First-principles data

Compound, Symmetry, Case, Theory, Remark, Result
CdHgSe2, Cm, ε_biax = -1.5% in the (001) plane, PET-MAD-S 1.6+D3(BJ) (machine-learned potential), -, lowest zone-center optical phonon frequency (negative if imaginary) 20.05 1/cm
SnTe, P42/mmc, using the PtTe cell parameters, mTASK, doubtful, average DOS within approximately ±0.2 eV of the Fermi level 0.399 states/eV per atom
WNiPt3, Cm, -, GGA-PBEsol, -, bulk modulus K 296 GPa
HgCd5S3Se3, P3m1, -, GGA-PBEsol, -, C33 88.59 GPa; C44 13.76 GPa; Hill-averaged Poisson ratio 0.368; polycrystalline longitudinal sound velocity 3.682 km s⁻¹; isotropic aggregate VS 1.682 km s⁻¹; ΘD (elastic) 189.3 K
TiBr2, R3m, -, LC-ωPBE, -, calculated bandgap energy 4.02 eV
Ba2CN2Br2, C2/m, ε_biax = -0.5% in the (001) plane, r2SCAN+D4, -, lowest zone-center optical phonon frequency (negative if imaginary) 61.80 1/cm; direction-averaged optical dielectric constant 3.209; direction-averaged n(0) 1.791
Ti5Ir, P4/mmm, -, r²SCAN, -, phonon-limited in-plane resistivity ρab at 300 K 50.21 μΩ-cm; c-axis electron-phonon resistivity at 300 K 163.8 μΩ-cm; λe-ph 1.239; electron mean free path at 300 K 1.780 nm
NaGeO6I, P312, -, HSE06, -, lattice parameter a 4.995 Å; c 5.263 Å; D_calc 4.650 g/cm3; mean nearest-neighbour distance 1.943 Å; shortest bond length from I to its first coordination sphere 1.876 Å; longest I bond length in the first coordination shell 1.876 Å
Ga4AlAs5, I-4, -, HSE06, without LO-TO splitting, highest-frequency Γ mode without LO–TO splitting 353 1/cm
NbRuMo4, Cmm2, -, PET-OMAD-S (machine-learned potential), -, average volume per atom 15.4 Å3/atom
CdSc3N, Pm-3m, -, LDA, -, average volume per atom 16.7 Å3/atom
SnPtO4, I41md, -, SG4, -, orientationally averaged effective hole mass (harmonic average) 2.036 mₑ